First-principles data

## a-Si₃N₄ slab terminated by NH₂ (4.3 nm⁻²) and NH (4.3 nm⁻²), reaction [C6H4N3]* + MoCl5 → Cl* + [C6H4N3]MoCl4 at a full inhibitor layer of benzotriazole (bound by benzotriazole + NH2* → C6H4N3* + NH3; 3.4 per nm²), less one molecule per cell,, surface cell area 1.16 nm²
optB88-vdW//r2SCAN+rVV10 results
remark: not checked against measurements; its edge-sharing tetrahedra may be unusually reactive; one patch of a glass that a learned potential made; the slab has a lower form
transition-state energy referenced to the reactants at infinite separation: -0.45 eV
surface reaction barrier starting from the adsorbed state: 0.99 eV
reaction energy to the adsorbed products, relative to the separated reactants: -0.98 eV
overall reaction energy, separated reactants to separated products: 0.37 eV

## clean Ru(0001) surface, reaction Ru(tmm)(CO)3 → Ru(tmm)(CO)2* + CO* (Ru(tmm)(CO)3 = tricarbonyl(trimethylenemethane)ruthenium) at a full inhibitor layer of pentanenitrile (bound by BuCN → C5H8N* + ½ H2; 2.5 per nm²), less one molecule per cell,, surface cell area 1.57 nm²
optB88-vdW//r2SCAN+rVV10 results
remark: not checked against measurements; a higher saddle may lie on the way; an unconfirmed saddle; the inhibitors move aside, over an unknown barrier
transition-state energy referenced to the reactants at infinite separation: -2.54 eV
surface reaction barrier starting from the adsorbed state: 0.27 eV
ΔE_TS = E_TS(with inhibitor) − E_TS(without inhibitor), best site on each surface: 0.60 eV

## amorphous SiO₂ surface with an OH density of 4.1 nm⁻², reaction O-H* + MoO2Cl2 → O-MoO2Cl* + HCl at a full inhibitor layer of benzotriazole (bound by benzotriazole + OH* → C6H4N3* + H2O; 2.1 per nm²), less one molecule per cell,, surface cell area 1.45 nm²
ωB97M-V//r2SCAN+rVV10 results
remark: not checked against measurements; one patch of a glass that a learned potential made; the reference layer relaxed to a lower form; the slab has a lower form
transition-state energy referenced to the reactants at infinite separation: 0.37 eV
surface reaction barrier starting from the adsorbed state: 1.29 eV
reaction energy to the adsorbed products, relative to the separated reactants: -0.13 eV
overall reaction energy, separated reactants to separated products: 0.18 eV

## amorphous HfO2 with 6.7 OH per nm², reaction [C6H6N]* + HfCp2Cl2 → Cl* + [C6H6N]Hf(C5H5)2Cl (HfCp2Cl2 = dichlorobis(cyclopentadienyl)hafnium) at a full inhibitor layer of aniline (bound by aniline + OH* → C6H6N* + H2O; 4.2 per nm²), 1.19 nm² cell
rev-vdW-DF2//r2SCAN+rVV10 results
remark: not checked against measurements; one patch of a glass that a learned potential made
transition-state energy referenced to the reactants at infinite separation: 1.70 eV
surface reaction barrier starting from the adsorbed state: 2.33 eV
reaction energy to the adsorbed products, relative to the separated reactants: -0.31 eV
overall reaction energy, separated reactants to separated products: 0.66 eV

## amorphous Al₂O₃ surface with an OH density of 7.2 nm⁻², reaction Ru(C6H6)(chd) → Ru(C6H6)* + chd (with further changes of bonds; Ru(C6H6)(chd) = (benzene)(1,3-cyclohexadiene)ruthenium), surface cell area 1.11 nm²
rev-vdW-DF2//r2SCAN+rVV10 results
remark: r2SCAN+rVV10 missed its lab check on barriers; a lower path may exist; crowded by its periodic images; one patch of a glass that a learned potential made; other bonds change too; the slab has a lower form
transition-state energy referenced to the reactants at infinite separation: 1.24 eV

## clean W(110) surface, reaction Mo(NMe2)4 → C8H23MoN4* + H* (by C-H scission; Mo(NMe2)4 = tetrakis(dimethylamido)molybdenum) at a full inhibitor layer of (dimethylamino)trimethylsilane (bound by SiMe3(NMe2) → SiC5H14N* + ½ H2; 2.0 per nm²), surface cell area 1.48 nm²
rev-vdW-DF2//r2SCAN+rVV10 results
remark: not checked against measurements; an unconfirmed saddle
transition-state energy referenced to the reactants at infinite separation: 1.03 eV
surface reaction barrier starting from the adsorbed state: 1.56 eV
ΔE_TS = E_TS(with inhibitor) − E_TS(without inhibitor), best site on each surface: 4.86 eV

## clean Cu(111) surface, reaction Ru(EtCp)2 → C14H17Ru* + H* (by C-H scission; Ru(EtCp)2 = bis(ethylcyclopentadienyl)ruthenium) at a full inhibitor layer of ethanethiol (bound by EtSH → C2H5S* + ½ H2; 6.1 per nm²), less one molecule per cell,, surface cell area 1.48 nm²
r2SCAN+rVV10 results
remark: not checked against measurements
transition-state energy referenced to the reactants at infinite separation: 0.80 eV
surface reaction barrier starting from the adsorbed state: 1.58 eV
ΔE_TS = E_TS(with inhibitor) − E_TS(without inhibitor), best site on each surface: 0.84 eV
reaction energy to the adsorbed products, relative to the separated reactants: 0.15 eV